DFT results

BeSrAsH (P3m1, #156) by r²SCAN -> volume 16.4 Å³/atom
Sn$_3$STe$_5$ (P3m1, #156) by DFT-LDA -> volume 27.6 Å³/atom
WMo2STe3Se2 (Cm) by rVV10 -> volume 23.9 Å³/atom
GaAl2N3 (I4/mmm), at 5 GPa by GGA-PBEsol -> volume 8.5 Å³/atom
CaBa$_2$B$_2$Se$_6$ (C2/m, #12) by HSE -> volume 27.8 Å³/atom
Tl$_2$CaI$_4$ (C2/m, #12), uniaxial strain ∥ [010]: -2.4% by GGA-PBEsol (remark: doubtful) -> volume 40.3 Å³/atom
scheelite-type BaWO4 (I41/a), +3% biaxial strain in the (001) plane by PET-OMat-S (machine-learned potential) -> volume 18.2 Å³/atom
GaAl3As4 (P-3m1) by HSE -> volume 18.3 Å³/atom
In$_6$Cd$_3$SrO$_{12}$Te (R3m, #160) by TM -> volume 20.9 Å³/atom
MgTl$_2$F$_4$ (I4/mmm, #139) by r²SCAN -> volume 16.3 Å³/atom
Zn$_2$Be$_2$TeSe$_3$ (Pm, #6) by GGA-PBEsol -> volume 20.8 Å³/atom
Au$_2$YMg (P6$_3$/mmc, #194) by GGA-PBEsol -> volume 20.6 Å³/atom
CaClI (C2/m, #12), uniaxial strain ∥ [001]: +1.5% by PBEsol+D3 -> volume 32.3 Å³/atom
PtSrAs (I4$_1$md, #109) by GGA-PBEsol -> volume 22.7 Å³/atom
HgAs$_2$ (Pna2$_1$, #33) by HISS -> volume 26.8 Å³/atom
CsCuC2 (P42/mmc) by GGA-PBEsol -> volume 27.2 Å³/atom